Crystal; Space group; Method; Electronic density of states at the Fermi level N(EF) [per eV per atom]
tetragonal HfPt2Ag; P4/mmm; r2SCAN meta-GGA; 0.25
rhombohedral Ba3Ag2Al7; R-3m; r2SCAN meta-GGA; 0.43